Computed values

[PBE0-D3(BJ)/SMD//B3LYP-D4 with 12 explicit outer waters] dissociation of [Sn(OH)5(H2O)]⁻ into [Sn(OH)6]²⁻ and H⁺ in water (remark: the same calculation in ωB97M-V/SMD missed its lab check; the method's mean absolute error on like measurements is 2.2 log units): acid dissociation exponent at 25 °C = 8.4
[PBEsol on r²SCAN geometries] Ti5Si3 (pentatitanium trisilicide) (#193), Li dissolved, chemical potentials bounded by the elemental phases or spontaneous vacancy formation, competing compounds not considered (remark: the same calculation in r2SCAN missed its lab check): Ti-rich equilibrium activation enthalpy of diffusion via V_Ti, with its most stable site as the zero of energy = 5.54 eV, activation energy for Ti-vacancy-mediated diffusion at equilibrium under Si-rich conditions, referenced to the most stable site = 4.09 eV
[r²SCAN-D4//ωB97X-D3(BJ)] the gas-phase ion-pair formation e⁻ + InMe(OH2) → InMe⁻ + H2O⁺ + e⁻ (remark: not checked against measurements): E_th (thermochemical, 0 K) = 12.32 eV
[LAK on r²SCAN geometries] amorphous In-Ga-Zn oxide (In:Ga:Zn = 3:1:2), Zn atom (bonded to 5 O; to 3 O without the defect; 3.79 Å from the defect) at interstitial H (charge +1; as a hydroxyl; nearest metals Zn at 2.4 Å, In at 2.7 Å, In at 2.7 Å, In at 2.7 Å and Ga at 3.4 Å) (remark: such values missed their lab check; a learned potential made the glass): ⁶⁷Zn quadrupolar coupling constant C_Q = -39.0 MHz
[ωB97M-V//ωB97X-D3(BJ)] gas-phase electron-impact dissociative ionization e + LaHCl2 → LaHCl⁺ + Cl + 2e (remark: not checked against measurements): E_th (thermochemical, 0 K) = 11.12 eV
[HSE06 ΔSCF on r²SCAN+rVV10 geometries] (101) surface of α-cristobalite SiO2 with a single-silanol density of 4.9 nm⁻², C atom (in C10H23MoN3; bonded to 2 H and N) of the adsorbed product of the step O-Mo(NtBu)2(NMe2)* + O → O-Mo(NtBu)2(NMeCH2)* + OH (earlier: Mo(NtBu)2(NMe2)2 binds at O-H and loses NMe2 as HNMe2), adsorption density 0.61 nm⁻² (remark: its lab check passed, but had no case like this; the product may have lower forms; less sure, as electrons probably drifted into a level that the hole pulls down): C 1s XPS peak position on a binding-energy scale zeroed at the adsorbate-free surface's vacuum level and calibrated with one measured line = 290.78 eV
[DD-PBE0 on HSE06 geometries] cubic boron nitride, N self-interstitial, charge 0, spin 1/2, about D2 symmetry, nucleus: B with 4 N at 1.55 to 1.56 Å, 6.03 Å from the atom with the most spin, mean of 4 alike: ¹¹B Fermi contact term A_iso = 1.79 MHz, axial part b of the boron-11 hyperfine tensor (where A∥ = a + 2b) = 0.09 MHz, e²qQ/h for ¹¹B = 0.08 MHz, Voronoi spin population of the atom = 0.001 electrons
[HSE06-D3(BJ)//r²SCAN+rVV10 with a ωB97M-V cluster correction] otherwise hydrogen-covered germanium (001)-(2×1) surface, reaction BH3(g) → BH2* + H* (dissociative adsorption; BH2 goes to the Sn atom and H to the Ge atom) at the two atoms of one dimer (bare Ge and bare Sn), 2.56 nm² surface cell (remark: r2SCAN+rVV10 missed its lab check on barriers): activation energy from the adsorbed state = 0.15 eV, ΔE_TS with reactants at infinite separation as reference = -0.93 eV, activation energy for the back reaction = 0.39 eV
[B2GP-PLYP-D3(BJ)//ωB97X-D3(BJ)] gas-phase dissociative electron attachment e⁻ + RhMe(CO)4 → Rh(CO)4⁻ + CH3 (remark: not checked against measurements): E_th (thermochemical, 0 K) = -1.10 eV
[r²SCAN+rVV10] HF on the fluorinated (111) surface of bixbyite Y2O3 carrying 3.1 bridging F atoms per nm², molecular adsorption, coverage 0.52 nm⁻² (remark: at best metastable, as a reacted form is lower in r2SCAN+rVV10): energy cost of deforming the surface to its adsorbed geometry = 0.25 eV, adsorbate contribution to the deformation energy = 0.26 eV, interaction energy (E_int) of the distorted fragments, adsorbate and surface = -1.64 eV, nonlocal vdW term of the adsorption energy = -0.08 eV, ΔZPE_ads = 0.07 eV, highest harmonic vibrational frequency of the adsorbate = 2247 cm-1
[transition-state theory on rev-vdW-DF2//r²SCAN+rVV10] W (110), bare, reaction WCl5 → WCl5* (between the inhibitors) at a full inhibitor layer of bis(dimethylamino)dimethylsilane (bound by SiMe2(NMe2)2 → SiC4H12N* + C2H6N*; 1.3 per nm²), 1.48 nm² supercell, gas pressure 10 Pa (remark: not checked against measurements; from a constrained structure, not a true saddle; the adsorbed precursor is ionized, so this holds only at about one per cell; the top may be a constrained point on the way into the layer; with estimated vibrations): base-10 logarithm of the unimolecular rate constant from the adsorbed state in s⁻¹ at 400 °C = 10.1
[harmonic transition-state theory on rev-vdW-DF2] *MoNCl3 + *H → *MoNCl2 + *HCl over Mo/N-terminated β-phase Mo2N(001) (remark: this method missed its lab check on barriers; the program warned about an electronic state; only an estimate, as no saddle converged): log10 of the forward rate coefficient in s⁻¹ per surface site at 200 °C, for unit coverages of the reactants = -11.0, log10 of the forward rate coefficient in s⁻¹ per surface site at 300 °C, for unit coverages of the reactants = -6.7, log10 of the forward rate coefficient in s⁻¹ per surface site at 400 °C, for unit coverages of the reactants = -3.6, log₁₀(k_−1/s⁻¹), reverse step, per site with θ = 1 for each reacting adsorbate, T = 300 °C = 10.9